DFT results

| formula | symmetry | system | functional | largest lasting moment of a d shell in the paramagnet [μB] | largest instantaneous moment of a d shell [μB] |
|---|---|---|---|---|---|
| MgSc3Fe8 | R3m | neutral Fe vacancy (site 2 of 4), 36-atom cell | PBEsol+DMFT | 0.999 | 2.008 |